antipolar Pbca-Hf₀.₅Zr₀.₅O₂ with 18.8% of the host cations replaced by gallium and 4.69% of the oxygen sites left vacant to compensate, 0 GPa, Hf₁₃Zr₁₃Ga₆O₆₁ quasirandom supercell, single configuration by r2SCAN+rVV10 -> volume/cation 32.61 Å3
AlCl₂* dissociation to AlCl* + Cl* on the (110) face of the γ phase of TiAl, Al-terminated by r2SCAN+rVV10//rev-vdW-DF2 (remark: this method puts whole depositions too far uphill; the slab's lower magnetic state isn't used) -> reaction energy with each species adsorbed separately 0.27 eV